Task: estimate the hybrid DFT (HSE06) result for a C antisite on the Si site complexed with substitutional N on the C site in 3C-SiC (space group F-43m) (3C polytype, charge 0, spin 1/2, about C3v symmetry, nucleus: C with 4 Si at 1.88 to 1.89 Å, 5.12 Å from the atom with the most spin).
Answer: principal ¹³C hyperfine coupling constant of smallest magnitude 9.44 MHz, middle principal component of the carbon-13 HFC tensor (ordered by magnitude) 9.44 MHz, largest-magnitude principal value of the ¹³C hyperfine tensor 9.81 MHz and core contribution to A<sub>iso</sub>(¹³C) 0.19 MHz

Q: What does hybrid DFT (HSE06) give for Nb on C's site in C (space group Fd-3m) (charge -1, spin 1, about Td symmetry, nucleus: C with 4 C at 1.49 to 1.56 Å, 2.59 Å from the atom with the most spin, mean of 12 alike)?
A: The principal ¹³C hyperfine coupling constant of smallest magnitude is 26.2 MHz, the middle principal component of the carbon-13 HFC tensor (ordered by magnitude) is 26.4 MHz, the largest-magnitude principal value of the ¹³C hyperfine tensor is 29.9 MHz and the core contribution to A<sub>iso</sub>(¹³C) is -0.29 MHz.

Task: estimate the hybrid DFT (HSE06) result for C on O's site next to Sr on Zr's site in monoclinic ZrO2 (space group P21/c) (charge +1, spin 1/2, on the O site with 3 Zr at a mean 2.09 Å, about C1 symmetry, nucleus: C with 2 O at 1.35 to 1.44 Å, 3 Zr at 2.43 to 2.77 Å and 1 Sr at 2.54 Å, part of the defect and with the most spin) (remark: this charge is never the stable one).
Answer: principal ¹³C hyperfine coupling constant of smallest magnitude 41.7 MHz, middle principal component of the carbon-13 HFC tensor (ordered by magnitude) 45.6 MHz, largest-magnitude principal value of the ¹³C hyperfine tensor 219 MHz and core contribution to A<sub>iso</sub>(¹³C) -64.7 MHz

Task: estimate the hybrid DFT (HSE06) result for substitutional C on the Al site complexed with substitutional Cl on the O site in alpha-Al<sub>2</sub>O<sub>3</sub> (space group R-3c) (charge +1, spin 1/2, about C1 symmetry, nucleus: C with 3 O at 1.35 to 1.41 Å, part of the defect and with the most spin).
Answer: principal ¹³C hyperfine coupling constant of smallest magnitude 528 MHz, middle principal component of the carbon-13 HFC tensor (ordered by magnitude) 529 MHz, largest-magnitude principal value of the ¹³C hyperfine tensor 763 MHz and core contribution to A<sub>iso</sub>(¹³C) -79.8 MHz